DFT results

Within DFT-HSE06, Tl3Mn2CrS6 in C2/m is found to have a calculated band gap of 0.00 eV.
Within r2SCAN+rVV10, C10H12CoN2O8S2 in C2/c is found to have an average Bader volume per N atom of 13.4 Å3, an average Bader volume per H atom of 4.5 Å3, an average Bader volume per Co atom of 9.2 Å3, an average Bader volume per C atom of 10.7 Å3, an average Bader volume per O atom of 17.7 Å3 and an average Bader volume per S atom of 5.1 Å3.
K2HgPdF6 in P2_1/c was studied in DFT-r2SCAN, where its formation energy from the elements equals -2.13 eV per atom.
Ca3GeTe4 in Pmn2_1 was studied in r2SCAN+rVV10 shifted to the HSE06 gap, where its index of refraction along a at a wavelength of 589 nm equals 3.26, its refractive index for 589 nm light polarised parallel to the b-axis equals 3.64 and its refractive index at 589 nm for light polarized along c equals 3.63.
In experiments on Ca2Sn (PbCl2 type, Pnma), the band gap is 0.9 eV. Ca2Sn (dicalcium stannide) in P6_3/mmc was studied in DFT-r2SCAN, where its calculated band gap equals 0.00 eV.
Within r2SCAN shifted to the HSE06 gap, Ba5Re3O15F in P63cm is found to have a direct absorption onset at α = 1 μm⁻¹ of 4.15 eV, a calculated energy difference ΔE (absorption onset minus band gap) of 0.09 eV, a direct absorption onset at α = 10 μm⁻¹ of 4.79 eV, an α_dir(589 nm) of 0.00 per μm and a maximum theoretical PV efficiency for a 0.5-micrometer-thick absorber (direct absorption only) of 0.0 %.
Ag2Ru2O7 in Fd-3m was studied in DFT-r2SCAN, where its g(EF) equals 0.30 per eV per atom.
Within DFT-r2SCAN, Hf2CrNi in P4/mmm is found to have a formation energy from the elements of -0.13 eV per atom.
Within DFT-r2SCAN, Sr3Ir2In2 in Pbcm is found to have an unscreened plasma frequency of 1.71 eV, a vF,rms of 2.94 ×10⁵ m/s, a resistivity–mean free path product (ρλ) of 52.5 ×10⁻¹⁶ Ω m², a minimum plasma energy ħω_p of 1.51 eV, a largest intraband plasma frequency of 1.94 eV and a best-axis ρλ of 42.1 ×10⁻¹⁶ Ω m².
Na2MgThTe4 in P2/m was studied in r2SCAN+rVV10, where its occupied Te 5p band center relative to the valence band maximum equals -1.56 eV.
ScZrRu2 in Fm-3m was studied in DFT-r2SCAN, where its 450 nm reflectance equals 45 %, its 550 nm reflectance equals 49 %, its 633 nm reflectance equals 51 % and its 650 nm reflectance equals 52 %.
Within r2SCAN shifted to the HSE06 gap, SrCaSmBiO6 in P-1 (remark: 4f levels left out) is found to have a direct absorption onset at α = 1 μm⁻¹ of 4.06 eV, a calculated energy difference ΔE (absorption onset minus band gap) of 0.42 eV, a direct absorption onset at α = 10 μm⁻¹ of 4.24 eV, an α_dir(589 nm) of 0.00 per μm and a maximum theoretical PV efficiency for a 0.5-micrometer-thick absorber (direct absorption only) of 0.0 %.
Within DFT-r2SCAN, TiTaMnFe in F-43m is found to have an absorption cross section per particle volume (C_abs/V) for a small sphere immersed in water, 400 to 700 nm of 6.7 μm²/μm³ and an absorption cross section per particle volume (C_abs/V) for a small sphere immersed in water, 700 to 1350 nm of 2.4 μm²/μm³.
La2ScAlS6 in P2_1/c was studied in DFT-r2SCAN, where its C46 equals 3.4 GPa.
Pt2PdSb in P4/mmm was studied in DFT-r2SCAN, where its Pt-5d N(EF) per eV per Pt atom equals 0.68, its Pd-4d N(EF) per eV per Pd atom equals 0.94, its Sb-5s N(EF) per eV per Sb atom equals 0.11 and its Sb-5p N(EF) per eV per Sb atom equals 0.85.
Y5GaSe5 in C2/m was studied in r2SCAN+rVV10, where its solar-weighted absorptance of an optically thick sample equals 70 %, its T_lum (film thickness 10 nm) equals 61 %, its width of the energy range where the principal components of Re ε differ in sign equals 0.00 eV and its avg. Im ε_inter for λ from 800 to 2500 nm equals 11.
Within DFT-r2SCAN, Cu2BSe3 in Cmc21 is found to have an absorption cross section per particle volume (C_abs/V) for a small sphere immersed in water, 400 to 700 nm of 3.6 μm²/μm³ and an absorption cross section per particle volume (C_abs/V) for a small sphere immersed in water, 700 to 1350 nm of 22 μm²/μm³.
Mg3V2O8 (magnesium orthovanadate) in R-3m was studied in DFT-r2SCAN, where its bulk modulus K equals 126 GPa.
Within r2SCAN+U+rVV10, Tl4CoBr6 in Cc is found to have a local magnetic moment on Co of 2.57 Bohr magnetons.
Gd2W4O15 in P-1 was studied in DFT-r2SCAN, where its number of 5d electrons per gadolinium atom in filled states equals 1.1, its occupied Gd 5d band center relative to the valence band maximum equals -2.94 eV, its number of 4f electrons per gadolinium atom in filled states equals 7.0, its occupied Gd 4f band center relative to the valence band maximum equals -2.14 eV, its number of 5d electrons per tungsten atom in filled states equals 3.1 and its occupied W 5d band center relative to the valence band maximum equals -3.65 eV.
Ra3CaSn2O6 in P-3m1 was studied in DFT-r2SCAN, where its effective mass of holes in the a–b plane equals 0.73 m₀ and its effective mass of holes in the c direction equals 2.9 m₀.
Within r2SCAN+rVV10, RbZnInCl6 in P-31c is found to have an average Bader volume per Rb atom of 28.5 Å3, an average Bader volume per Zn atom of 10.3 Å3, an average Bader volume per In atom of 13.5 Å3 and an average Bader volume per Cl atom of 31.3 Å3.
Within r2SCAN+rVV10, Mn2CrTe4 in Imma is found to have a magnetic moment per atom of 1.71 μB/atom.
Within r2SCAN+U, UNp2O6 in Immm is found to have a mean Bader charge on uranium atoms of 2.65 e, a mean Bader charge on neptunium atoms of 2.56 e and a mean Bader charge on oxygen atoms of -1.29 e.
MgAl2Te2Se2 in C2 was studied in r2SCAN+rVV10, where its electron effective mass at 3° from the a axis equals 0.27 m₀, its electron m* (∥ b) equals 0.40 m₀ and its electron effective mass at 3° from the normal to the ab plane equals 0.46 m₀.
Within r2SCAN+U+rVV10, C5H11MnNO6 in Cc is found to have a number of 2p electrons per nitrogen atom in filled states of 3.2, an occupied N 2p band center relative to the valence band maximum of -7.84 eV, a number of 1s electrons per hydrogen atom in filled states of 0.6, an occupied H 1s band center relative to the valence band maximum of -6.45 eV, a number of 3d electrons per manganese atom in filled states of 5.2 and an occupied Mn 3d band center relative to the valence band maximum of -2.05 eV.
K7O2Br3 in I4/mmm was studied in r2SCAN+rVV10, where its formation energy from the elements equals -1.60 eV per atom.
Ba8Fe8O21 in P1 was studied in r2SCAN+U, where its first-neighbor distance r(Fe–O) equals 1.80 Å and its first-neighbor distance r(Ba–O) equals 2.54 Å.
Ce2CuSbS5 in Ima2 was studied in DFT-r2SCAN, where its occupied Sb 5s band center relative to the valence band maximum equals -9.43 eV, its number of 5p electrons per antimony atom in filled states equals 2.4, its number of 3p electrons per sulfur atom in filled states equals 4.7 and its occupied S 3p band center relative to the valence band maximum equals -3.62 eV.
Within DFT-r2SCAN, Hf2Ni7 in C2/m is found to have an unscreened Drude plasma frequency ħω_p of 3.45 eV, a lowest of the three principal unscreened plasma energies of 3.31 eV, a first (lowest) plasmon energy of 15.99 eV, a plasmonic figure of merit −ε′/ε″ at 633 nm of 0.28, a solar-weighted absorptance of an optically thick sample of 37 % and a T_lum (film thickness 10 nm) of 22 %.
Within DFT-r2SCAN, Sr2Pt3Cu in R-3m is found to have a first-neighbor distance r(Pt–Cu) of 2.69 Å and a first-neighbor distance r(Sr–Pt) of 3.14 Å.
KAg2NiCl8 in P-1 was studied in r2SCAN+U+rVV10, where its formation energy from the elements equals -0.81 eV per atom.